DFT results

SrYAu2Al2 (Pmn21); r²SCAN; mean bond length at the Y site for 16-fold coordination: 3.401 Å